Simulation summary

SnHfSi<sub>2</sub>O<sub>8</sub> (I-4m2) by r2SCAN+rVV10 (remark: doubtful: it includes the strain energy of another functional's geometry) => formation energy referenced to the I41/amd phases of HfSiO<sub>4</sub> and SnSiO<sub>4</sub> -3.237 meV atom⁻¹